[r²SCAN] AgBaIn2Sn (Imm2): ⟨q_Bader⟩(Ba) = 1.26 e, ⟨q_Bader⟩(Ag) = -0.43 e, ⟨q_Bader⟩(In) = -0.13 e, ⟨q_Bader⟩(Sn) = -0.58 e
[r2SCAN+rVV10] Cs2GdTe4Y (P-3m1): ⟨q_Bader⟩(Cs) = 0.75 e, ⟨q_Bader⟩(Gd) = 1.78 e, ⟨q_Bader⟩(Y) = 1.89 e, ⟨q_Bader⟩(Te) = -1.29 e
[r2SCAN+rVV10] TiTe3 (P21/m): ⟨q_Bader⟩(Ti) = 1.46 e, ⟨q_Bader⟩(Te) = -0.49 e
[r²SCAN] BaP12Ru4 (Im-3): ⟨q_Bader⟩(Ba) = 1.29 e, ⟨q_Bader⟩(Ru) = 0.09 e, ⟨q_Bader⟩(P) = -0.14 e
[r²SCAN] K2Mg2O6Te (C2/m): ⟨q_Bader⟩(K) = 0.85 e, ⟨q_Bader⟩(Mg) = 1.75 e, ⟨q_Bader⟩(Te) = 3.35 e, ⟨q_Bader⟩(O) = -1.43 e
[r2SCAN+rVV10] Cs2Np2PuTe6 (C2/m): ⟨q_Bader⟩(Cs) = 0.78 e, ⟨q_Bader⟩(Np) = 1.68 e, ⟨q_Bader⟩(Pu) = 1.62 e, ⟨q_Bader⟩(Te) = -1.09 e
[r2SCAN+rVV10] Pd5AlI2 (I4/mmm): ⟨q_Bader⟩(Pd) = -0.33 e, ⟨q_Bader⟩(Al) = 1.85 e, ⟨q_Bader⟩(I) = -0.11 e
[r²SCAN] Ca6GaIn (I4/mmm): ⟨q_Bader⟩(Ca) = 0.71 e, ⟨q_Bader⟩(In) = -2.20 e, ⟨q_Bader⟩(Ga) = -2.04 e
[r2SCAN+U] FeMn23O32 (P-1): ⟨q_Bader⟩(Mn) = 1.71 e, ⟨q_Bader⟩(Fe) = 1.88 e, ⟨q_Bader⟩(O) = -1.29 e
[r²SCAN] AlV6Zn (Amm2): ⟨q_Bader⟩(V) = 0.19 e, ⟨q_Bader⟩(Zn) = -0.83 e, ⟨q_Bader⟩(Al) = -0.33 e
[r2SCAN+rVV10] Cl6H2Re (C2/c): ⟨q_Bader⟩(Re) = 1.78 e, ⟨q_Bader⟩(H) = 0.36 e, ⟨q_Bader⟩(Cl) = -0.42 e
[r²SCAN] CaMg3O4 (Cmmm): ⟨q_Bader⟩(Ca) = 1.48 e, ⟨q_Bader⟩(Mg) = 1.74 e, ⟨q_Bader⟩(O) = -1.68 e
[r2SCAN+rVV10] HgI6In2Na2 (P-1): ⟨q_Bader⟩(Na) = 0.88 e, ⟨q_Bader⟩(Hg) = -0.03 e, ⟨q_Bader⟩(In) = 0.91 e, ⟨q_Bader⟩(I) = -0.59 e
[r²SCAN] MoFeRuZn (F-43m): ⟨q_Bader⟩(Mo) = 0.49 e, ⟨q_Bader⟩(Fe) = 0.13 e, ⟨q_Bader⟩(Ru) = -0.74 e, ⟨q_Bader⟩(Zn) = 0.12 e
[r²SCAN] monoclinic sodium hexafluoroscandate: ⟨q_Bader⟩(Na) = 0.91 e, ⟨q_Bader⟩(Sc) = 2.23 e, ⟨q_Bader⟩(F) = -0.82 e
[r²SCAN] As4Pd4TiZr2 (Pm): ⟨q_Bader⟩(Zr) = 1.71 e, ⟨q_Bader⟩(Ti) = 1.45 e, ⟨q_Bader⟩(Pd) = -0.44 e, ⟨q_Bader⟩(As) = -0.77 e
[r2SCAN+rVV10] AgLa4SeTe2 (P2/m): ⟨q_Bader⟩(Ag) = -1.63 e, ⟨q_Bader⟩(La) = 1.50 e, ⟨q_Bader⟩(Te) = -1.42 e, ⟨q_Bader⟩(Se) = -1.52 e
[r2SCAN+U] CoCr2O24P6Ti3 (P1): ⟨q_Bader⟩(Co) = 1.53 e, ⟨q_Bader⟩(Cr) = 1.60 e, ⟨q_Bader⟩(Ti) = 2.48 e, ⟨q_Bader⟩(P) = 3.90 e, ⟨q_Bader⟩(O) = -1.48 e
[r²SCAN] PSc4Se3 (Cmmm): ⟨q_Bader⟩(Sc) = 1.62 e, ⟨q_Bader⟩(P) = -2.06 e, ⟨q_Bader⟩(Se) = -1.48 e
[r2SCAN+rVV10] As3O2Sr6 (I4/mmm): ⟨q_Bader⟩(Sr) = 1.44 e, ⟨q_Bader⟩(As) = -1.86 e, ⟨q_Bader⟩(O) = -1.52 e
[r²SCAN] Ag7Sn2Zn2 (Cm): ⟨q_Bader⟩(Ag) = -0.12 e, ⟨q_Bader⟩(Zn) = 0.25 e, ⟨q_Bader⟩(Sn) = 0.18 e
[r²SCAN] EuGa2(SeO3)4 (P2/m): ⟨q_Bader⟩(Eu) = 1.73 e, ⟨q_Bader⟩(Ga) = 2.06 e, ⟨q_Bader⟩(Se) = 2.09 e, ⟨q_Bader⟩(O) = -1.18 e
[r²SCAN] Co2Ni3Pt4 (C2/m): ⟨q_Bader⟩(Co) = 0.40 e, ⟨q_Bader⟩(Ni) = 0.31 e, ⟨q_Bader⟩(Pt) = -0.43 e
[r²SCAN] BaYAuS3 (Cmcm): ⟨q_Bader⟩(Ba) = 1.50 e, ⟨q_Bader⟩(Y) = 2.03 e, ⟨q_Bader⟩(Au) = -0.09 e, ⟨q_Bader⟩(S) = -1.15 e
[r²SCAN] Mg4Pd2InGa (P-6m2): ⟨q_Bader⟩(Mg) = 1.48 e, ⟨q_Bader⟩(Pd) = -2.58 e, ⟨q_Bader⟩(In) = -0.36 e, ⟨q_Bader⟩(Ga) = -0.42 e
[r²SCAN] PaSbH2 (R-3m): ⟨q_Bader⟩(Pa) = 1.85 e, ⟨q_Bader⟩(Sb) = -0.77 e, ⟨q_Bader⟩(H) = -0.54 e
[r2SCAN+rVV10] dehydroxylated pyrophyllite (Al2Si4O11) (P-1): ⟨q_Bader⟩(Al) = 2.59 e, ⟨q_Bader⟩(Si) = 3.35 e, ⟨q_Bader⟩(O) = -1.69 e
[r²SCAN] AuSr5Zn4 (P4/mmm): ⟨q_Bader⟩(Sr) = 1.25 e, ⟨q_Bader⟩(Au) = -1.45 e, ⟨q_Bader⟩(Zn) = -1.20 e
[r²SCAN] AlCu2Pd4 (P1): ⟨q_Bader⟩(Pd) = -0.52 e, ⟨q_Bader⟩(Cu) = 0.13 e, ⟨q_Bader⟩(Al) = 1.84 e
[r2SCAN+U+rVV10] Cl9Cr2Cs3 (P63/mmc): ⟨q_Bader⟩(Cs) = 0.88 e, ⟨q_Bader⟩(Cr) = 1.64 e, ⟨q_Bader⟩(Cl) = -0.66 e
[r²SCAN] AlMg2Zn (Amm2): ⟨q_Bader⟩(Mg) = 1.47 e, ⟨q_Bader⟩(Zn) = -1.75 e, ⟨q_Bader⟩(Al) = -1.20 e
[r²SCAN] Au3BaMg5 (Cmcm): ⟨q_Bader⟩(Ba) = 1.32 e, ⟨q_Bader⟩(Mg) = 1.44 e, ⟨q_Bader⟩(Au) = -2.85 e